DFT results

Compound; System; Theory; Remark; Result
a-SiO₂ in the dried state (surface concentration of free OH: 1.4/nm²) with Si sites that are strained and exposed; "MoO2Cl2 adsorbed on a full inhibitor layer of aniline (bound by aniline → C6H6N* + H*; 1.4 per nm²), 1.45 nm² periodic slab, gas held at 10 Pa"; transition-state theory on HSE06-D3(BJ)//r2SCAN+rVV10; "not checked against measurements; one patch of a glass that a learned potential made; the slab has a lower form; with estimated vibrations"; log10 of the equilibrium fractional coverage by the intact molecule at 400 °C, ignoring reactions -8.6
bare Ru(0001); "tetraisopropoxohafnium adsorbed on a full inhibitor layer of butanethiol (bound by BuSH → C4H9S* + ½ H2; 5.7 per nm²), less one molecule per cell,, 1.57 nm² cell, gas at 10 Pa"; transition-state theory on rev-vdW-DF2//r2SCAN+rVV10; "not checked against measurements; with estimated vibrations"; log10 of the equilibrium fractional coverage by the intact molecule at 250 °C, ignoring reactions -8.7
clean TiN(100); butylamine adsorbed, 1.16 nm² periodic slab, gas held at 10 Pa; transition-state theory on optB88-vdW//r2SCAN+rVV10; not checked against measurements; log10 of the equilibrium fractional coverage by the intact molecule at 250 °C, ignoring reactions -1.7
amorphous Si₃N₄ with 4.3×10¹⁴ cm⁻² NH₂ and 4.3×10¹⁴ cm⁻² NH; "tetrakis(dimethylamido)titanium adsorbed on a full inhibitor layer of acetylacetone (enol) (bound by Hacac + NH2* → C5H7O2* + NH3; 3.4 per nm²), 1.16 nm² periodic slab, gas held at 10 Pa"; transition-state theory on optB88-vdW//r2SCAN+rVV10; "not checked against measurements; one patch of a glass that a learned potential made; the slab has a lower form; with estimated vibrations"; log10 of the equilibrium fractional coverage by the intact molecule at 250 °C, ignoring reactions -6.3
amorphous Al₂O₃ with 7.2 OH per 100 Å² of surface; "bis(ethylbenzene)molybdenum adsorbed on a full inhibitor layer of aniline (bound by aniline + OH* → C6H6N* + H2O; 4.5 per nm²), 1.11 nm² periodic slab, gas held at 10 Pa"; transition-state theory on HSE06-D3(BJ)//r2SCAN+rVV10; "not checked against measurements; crowded by its periodic images; one patch of a glass that a learned potential made; the slab has a lower form; with estimated vibrations"; log10 of the equilibrium fractional coverage by the intact molecule at 250 °C, ignoring reactions -7.5
bare W(110); "bis(ethylbenzene)molybdenum adsorbed on a full inhibitor layer of trimethoxy(propyl)silane (bound by Si(nPr)(OMe)3 → SiC5H13O2* + CH2O* + ½ H2; 2.0 per nm²), less one molecule per cell,, 1.48 nm² cell, gas at 10 Pa"; transition-state theory on rev-vdW-DF2//r2SCAN+rVV10; "not checked against measurements; the reference layer relaxed to a lower form; with estimated vibrations"; log10 of the equilibrium fractional coverage by the intact molecule at 250 °C, ignoring reactions -1.8
bare (110) face of molybdenum; "MoO2Cl2 adsorbed on a full inhibitor layer of aniline (bound by aniline → C6H6N* + ½ H2; 2.6 per nm²), 1.54 nm² periodic slab, gas held at 10 Pa"; transition-state theory on optB88-vdW//r2SCAN+rVV10; "not checked against measurements; the adsorbed precursor is ionized, so this holds only at about one per cell; with estimated vibrations"; log10 of the equilibrium fractional coverage by the intact molecule at 400 °C, ignoring reactions -4.7
amorphous HfO₂ with 6.7 OH per 100 Å² of surface; "bis(ethylcyclopentadienyl)ruthenium adsorbed on a full inhibitor layer of ethanol (bound by EtOH + OH* → C2H5O* + H2O; 5.9 per nm²), less one molecule per cell,, 1.19 nm² periodic slab, gas held at 10 Pa"; transition-state theory on HSE06-D3(BJ)//r2SCAN+rVV10; "not checked against measurements; one patch of a glass that a learned potential made; with estimated vibrations"; log10 of the equilibrium fractional coverage by the intact molecule at 250 °C, ignoring reactions -5.8
bare (111) face of copper; "HfCl4 adsorbed on a full inhibitor layer of acetylacetone (enol) (bound by Hacac → C5H7O2* + ½ H2; 2.7 per nm²), less one molecule per cell,, 1.48 nm² periodic slab, gas held at 10 Pa"; transition-state theory on rev-vdW-DF2//r2SCAN+rVV10; "not checked against measurements; its electronic state is in doubt; the inhibitors move aside, over an unknown barrier; with estimated vibrations"; log10 of the equilibrium fractional coverage by the intact molecule at 250 °C, ignoring reactions 0.0
Cu₂O(100) surface bearing 5.6 bridging OH groups per nm², representing the native oxide of copper; "tetrakis(dimethylamido)hafnium adsorbed on a full inhibitor layer of aniline (bound by aniline + OH* → C6H6N* + H2O; 4.2 per nm²), less one molecule per cell,, 1.43 nm² periodic slab, gas held at 10 Pa"; transition-state theory on r2SCAN+rVV10; "not checked against measurements; with estimated vibrations"; log10 of the equilibrium fractional coverage by the intact molecule at 250 °C, ignoring reactions -7.2